CaFe2O4-type CaCo$_{2}$O$_{4}$ (-1% [100] uniaxial strain) was studied in DFT-r2SCAN, where its longest Ca bond length in the first coordination shell equals 2.397 Å and its ⟨ε$_{⊥}$⟩ equals 0.226 %.
CaCo$_{4}$O$_{8}$ in R$\bar{3}$m, rhombohedral was studied in DFT-PBEsol, where its density of states N(E) averaged over approximately E$_{F}$ ± 0.4 eV equals 0.562 states/eV per atom, its electron spin polarization in an energy window around E$_{F}$ equals -61.56 % and its largest local magnetic moment (spin contribution) equals 0.412 Bohr magnetons.
SnSe in Pnma, orthorhombic (at the lattice parameters of SnS) was studied in DFT-HSE06, where its calculated minimum direct energy gap equals 0.857 eV. Measurements on unstrained SnSe (Pnma) find a smallest direct gap of 1.3 eV.
Sr$_{2}$PbTiO$_{6}$ in I4/m, tetragonal was studied in DFT-PBE, where its calculated band gap equals 1.8 eV.
Within bond-order (force field), cubic CdSe in F$\bar{4}$3m, cubic (-1% [110] uniaxial strain) is found to have a strain energy per atom of 0.632 meV atom⁻¹ and a uniaxial tensile stress (negative in compression) of -0.626 GPa.
Within DFT-PBE, In$_{2}$GaTlTe$_{6}$ in P$\bar{6}$m2, hexagonal (remark: doubtful: it includes the strain energy of another functional's geometry) is found to have a formation enthalpy of 0.0 eV atom⁻¹.
Within DFT-r2SCAN, LaZrAl$_{8}$ in C2/m, monoclinic is found to have a cell volume per atom of 20 Å^3/atom.
rhombohedral BaTiO$_{3}$ in R3m, rhombohedral ((0001)-plane biaxial strain: +2%) was studied in DFT-PBE, where its low-frequency dielectric constant equals 28. In the lab, unstrained BaTiO3 (trigonal perovskite, R3m) shows a static permittivity of 500 (173 to 203 K, approximate, below 100 MHz).